When a shorted capacitor of polar (Pca21) Hf0.5Zr0.5O2 (001) between Mo(110) electrodes (8 cation planes thick, ordered alloy, bcc Mo strained to fit the film, abrupt single-domain model, polarization counted from cubic fluorite, with 1 O added for each outermost cation at its top interface) is calculated with r2SCAN+rVV10 (remark: not checked against measurements), the interface-averaged electron Schottky barrier in the up-polarized state minus that in the down-polarized state is -0.11 eV, the ΔE (Pup state minus P_down state) is -0.36 J m⁻² and the bias VTE on the top electrode for degenerate ±P states (linear approximation) is 0.35 V.

We ran LDA on r2SCAN+rVV10 geometries on a shorted capacitor of polar (Pca21) Hf0.5Zr0.5O2 (001) between W(110) electrodes (8 cation planes thick, ordered alloy, bcc W strained to fit the film, abrupt single-domain model, polarization counted from cubic fluorite, with Ti in place of all the outermost cations at its top interface) (remark: not checked against measurements) and found that its interface-averaged electron Schottky barrier in the up-polarized state minus that in the down-polarized state is -0.06 eV and its ΔE (Pup state minus P_down state) is -0.60 J m⁻².

We ran PBEsol on r2SCAN+rVV10 geometries on a short-circuited TiN(111)/Hf0.5Zr0.5O2(001)/TiN(111) capacitor with a polar Pca2_1 film and Ti-terminated electrodes (8 cation planes thick, ordered alloy, rock-salt TiN strained to fit the film, abrupt single-domain model, polarization counted from cubic fluorite, with 1/2 O added for each outermost cation at its top interface) (remark: not checked against measurements) and found that its interface-averaged electron Schottky barrier in the up-polarized state minus that in the down-polarized state is 0.05 eV and its ΔE (Pup state minus P_down state) is 0.17 J m⁻².

We ran PBEsol on r2SCAN+rVV10 geometries on a shorted capacitor of tetragonal (P4mm) PbTiO3 (001) between Pt(001) electrodes (17 cation planes thick, ending in TiO2, fcc Pt strained to fit the film, abrupt single-domain model, with Zr in place of all the outermost cations at its top interface) (remark: not checked against measurements; a band edge is near the Fermi level in r2SCAN+rVV10, so carriers may spill into the film) and found that its interface-averaged electron Schottky barrier in the up-polarized state minus that in the down-polarized state is 0.83 eV.

When (0001)-oriented wurtzite Al0.67Sc0.33N between shorted (111)-oriented platinum electrodes (8 cation planes thick, ordered alloy with zigzag chains of the rarer cation, fcc Pt strained to fit the film, single domain, with 1 N added for each outermost cation at its top interface) is calculated with PBEsol on r2SCAN+rVV10 geometries (remark: not checked against measurements; an interface reacted), the interface-averaged electron Schottky barrier in the up-polarized state minus that in the down-polarized state is -0.39 eV and the ΔE (Pup state minus P_down state) is -1.26 J m⁻².